First-principles data

## CsI4NiRb (space group P21/m)
r²SCAN+U+rVV10 results
magnitude of the Ni spin magnetic moment with spin-orbit coupling: 1.57 Bohr magnetons

## LaRh3Si2 (space group P6/mmm)
DFT (r2SCAN) results
n(Si 3p) per atom summed over filled states: 2.6
occupied Si 3p band center relative to the Fermi level: -4.13 eV

## RbNpMoO6 (space group C2/m)
DFT (r2SCAN) results
magnetisation μ0M: 0.15 T
degree of spin polarisation at the Fermi energy: 79 %

## Br12Mn5Sn (space group C2/m)
r²SCAN+U+rVV10 results
m*e (∥ layers): 1.1 m_0
electron density-of-states effective mass: 3.5 m_0
conduction band effective density of states Nc at room temperature: 1.6e+20 cm⁻³
gap to the next-higher conduction band in the same spin channel: 0.00 eV
energy offset to the CBM of the other spin channel: 0.35 eV
mh*: 3.8 m_0

## C6H10S (space group C2/c)
r²SCAN+rVV10 results
Vzz at the S nucleus: -25.8 ×10²¹ V/m²
EFG asymmetry (S): 0.60
S quadrupolar coupling constant CQ (absolute value): 43.4 MHz
highest NQR transition frequency for S: 22.9 MHz

## Ta3Rh2Pt3 (space group Immm)
DFT (r2SCAN) results
second-order elastic constant C11: 354 GPa
second-order elastic constant C12: 215 GPa
second-order elastic constant C13: 211 GPa
second-order elastic constant C22: 414 GPa
second-order elastic constant C23: 207 GPa
second-order elastic constant C33: 343 GPa

## Sr2YTaO6 (space group Fm-3m)
r²SCAN shifted to the HSE06 gap results
refractive index n (λ → ∞): 1.95
ε_inf: 3.80
n(589 nm): 1.99
Abbe number: 37
direct absorption edge (α = 1 μm⁻¹): 5.39 eV
computed absorption onset energy minus bandgap: 0.34 eV

## Ag5Pd (space group Immm)
DFT (r2SCAN) results
average Bader volume of Pd: 18.2 Å³
average Bader volume of Ag: 17.0 Å³

## Pd4Sn4Y3 (space group Immm)
DFT (r2SCAN) results
n(Sn 5p) per atom summed over filled states: 2.9
occupied Sn 5p band center relative to the Fermi level: -2.97 eV

## ZrTiPt6 (space group P63/mmc)
DFT (r2SCAN) results
Bader partial charge averaged over Zr sites: 1.95 e
Bader partial charge averaged over Ti sites: 1.71 e
Bader partial charge averaged over Pt sites: -0.61 e

## AgCl6RbZr (space group P-31c)
r²SCAN+rVV10 results
Vzz at the Zr nucleus: -0.94 ×10²¹ V/m²
EFG asymmetry (Zr): 0.00
Zr quadrupolar coupling constant CQ (absolute value): 3.98 MHz
highest NQR transition frequency for Zr: 1.19 MHz
Vzz at the Cl nucleus: 5.14 ×10²¹ V/m²
EFG asymmetry (Cl): 0.61

## F6LiSrTl (space group P312)
DFT (r2SCAN) results
E_hull: 60 meV atom⁻¹
atomisation energy per atom: 4.18 eV per atom
mass density: 5.05 g/cm³
DFT+SOC formation energy: -2.969 eV per atom